{"formula": "Ti-doped monoclinic Hf0.25Zr0.75O2 (P21/c) with 6.25% of cation sites substituted", "case": "fully relaxed, single Zr23Hf7Ti2O64 SQS", "xc": "r2SCAN meta-GGA", "remark": "not checked against measurements", "shortest edge of the pseudocubic cell [Å]": 5.125, "middle edge of the pseudocubic cell [Å]": 5.194, "longest edge of the pseudocubic cell [Å]": 5.314}
{"formula": "H2O adsorbate on a bare β-Si3N4(0001) slab", "case": "coverage 0.67 per nm², reacted: split into OH (on Si) and H (on N), 1 O-H bond opened", "xc": "r²SCAN+rVV10", "remark": "the surface is metastable, as it has a lower form", "net Bader charge on the adsorbate's original atoms [e]": -0.44, "vacuum level shift on adsorption [eV]": -0.01}
{"formula": "bulk Cu2O", "sg": "Pn-3m", "case": "etch reaction 1/2 Cu2O(s) + HCl(g) + CO(g) → CuCl(CO)(g) + 0.5 H2O(g)", "xc": "rev-vdW-DF2//r²SCAN+rVV10", "remark": "only r2SCAN+rVV10 has a lab check's verdict", "overall reaction energy per atom removed [eV]": -0.56}
{"formula": "isolated Bi adatom on the bare NiAl(110) surface", "xc": "r²SCAN+rVV10", "remark": "this method missed its lab check on barriers", "hopping diffusion barrier in the easiest direction [eV]": 0.472, "hopping diffusion barrier in the second easiest direction [eV]": 0.567}
{"formula": "amorphous ZrO2", "case": "reaction Zr-O + H2S → Zr-SH + H-O of one molecule with one Zr-O bond, at one 2.01 Å bond picked for a low transition state, with the attacked Zr bonded to 6 O, and the leaving O to 3 Zr at angles of 99° and 151° to the bond", "xc": "r²SCAN on r²SCAN+rVV10 geometries", "remark": "the same calculation in r2SCAN+rVV10 missed its lab check on reaction energies; a learned potential made the glass; other bonds change too; the search is unsure in glasses with a metal; the attacked bond doesn't fully break", "reaction energy (from the free gas and the empty glass, negative if favourable) [eV]": 0.81}
{"formula": "zinc-blende Si0.5Ge0.5", "case": "B_Si–O_i center, ordered alloy, -1 charge state, pseudo-Cs (strictly C1) symmetry", "xc": "PBEsol at r²SCAN's lattice", "remark": "the structure may be metastable in r2SCAN", "bond length O-Si (at the defect, 64-site cell, one k-point) [Å]": 1.619, "mean distance from B to 4 Ge neighbours (for the defect's B, 64-site cell, one k-point) [Å]": 2.127}
{"formula": "one Mn adatom on the H-saturated 4H-SiC(0001) surface, a single H on each topmost Si atom", "case": "reactive adsorption included", "xc": "DFT (PBEsol)", "remark": "the same calculation in r2SCAN+rVV10 missed its lab check; it reacts with the surface, and a lower structure may well be missing", "binding energy against the free atom (positive if bound) [eV]": 1.56}
{"formula": "amorphous In-Ga-Zn oxide (In:Ga:Zn = 3:1:1)", "case": "Ga atom (bonded to 4 O; 2.38 Å from the defect) at interstitial H (charge -1; as a hydroxyl; nearest metals Ga at 2.4 Å, Ga at 2.4 Å, In at 3.0 Å, In at 3.0 Å and Zn at 3.3 Å)", "xc": "HSE06 on r²SCAN geometries", "remark": "such values missed their lab check; a learned potential made the glass; metals trap two of the electrons, and in HSE06 such forms are almost never as stable as charge +1; includes a lasting rearrangement of the glass", "quadrupole coupling C_Q of ⁷¹Ga [MHz]": -21.4}
{"formula": "W(110), with half a layer of O in threefold hollows (2×1)", "case": "recoil ejection of O from the surface, kick 50° from the outward normal at a random open azimuth to the O atom, which has 3 O-W bonds to the surface and is outermost, 1.13 nm² cell at 0 K", "xc": "PBEsol on r²SCAN geometries", "remark": "the same calculation in r2SCAN missed its lab check on differences between elements' cohesive energies", "frozen-atom removal energy (to take neutral O far away with every atom frozen) [eV]": 7.95}
{"formula": "α-H elimination from adsorbed CpRu(CO)2(C2H5) to CpRu(CO)2(CHCH3)* + H* on Ru(10-15) precovered with 8.9 NH/nm²", "case": "slab area 1.69 × 10⁻¹⁴ cm² per cell", "xc": "RPBE//rev-vdW-DF2", "remark": "it binds differently on the clean surface", "energy of the transition state less that on the clean surface, both relative to the gas [eV]": 2.17}
{"formula": "clean Si0.25Ge0.75(001)-(2×1) surface", "case": "band of the umbrella of SiH3 bonded to Si (one mode per cell) at the reacting site after the step Si2H6(g) → Si2H5* + H* (at the two atoms of one dimer (bare Si and bare Si)), computational cell 2.5 nm² in area", "xc": "r²SCAN+rVV10", "remark": "not checked against measurements; the product may have lower forms", "infrared intensity (per cell, field normal to the surface) [km/mol]": 8.4}
{"formula": "OZn", "case": "Na_i, defect charge +1, conc. 1E20 cm-3, w/o free-carrier scattering, directional avg.", "xc": "HSE06 (partly with r²SCAN force constants) + T-matrix and Boltzmann transport", "remark": "the same calculation in r2SCAN missed its lab check on dopants that give free carriers; the defect's scattering is probably a little low", "reduction of the lattice thermal conductivity at 300 K [%]": 28, "added thermal resistivity at 300 K [m K/kW]": 7.1}